crystal  space group  case  functional  remark  result
(110) tetragonal HfFr4Te4 surface  I-42m, #121  film 10.9 angstroms in thickness  PET-MAD-S 1.6+D3(BJ) (machine-learned potential)  -  surface energy 0.25 J/m²
rhombohedral ZrNiF6  R-3, #148  -  MN15  -  calculated widest gap near the Fermi level 7.681 eV; calculated gap between filled and empty levels 7.681 eV; largest spin moment on one atom 1.792 μB
monoclinic Al2Ga5P4Sb3  Cm, #8  -  mBEEF  -  calculated gap between filled and empty levels 0.000 eV
cubic Mo3Ti  Fm-3m, #225  -  SCAN+rVV10  doubtful: it includes the strain energy of another functional's geometry  energy of formation -0.12 eV per atom
PtNi3Si5  P3m1  Pd substituting for Ni (next to 1 Pt and 7 Si), 1 in 12  mBEEF  doubtful: it includes the strain energy of another functional's geometry  substitution energy 0.24 eV
tetragonal Al4Ag  I4/mmm, #139  point defect Cd_Ag, 1 of 5 replaced  r2SCAN  -  lattice constant a 2.863 Å; lattice constant c 19.99 Å; mean distance from the doped site to its 12 nearest neighbours 2.894 Å; change in volume per atom 1.431 %
V4MnAl  P4/mmm  -  PET-OMat-S (machine-learned potential)  -  volume 13.3 Å³ per atom
triclinic Au3Te6BrCl2  P1, #1  -  rVV10  -  shear modulus (Hill average) 10.46 GPa; Young's modulus (Hill average) 28.51 GPa; highest zone-centre vibration of the computed cell 162.9 cm⁻¹; energy of mixing from AuTe2Cl and AuTe2Br in the Cm structure 1.883 meV/atom; Poisson's ratio (Hill average) 0.363; longitudinal speed of sound in a polycrystal 2.647 km/s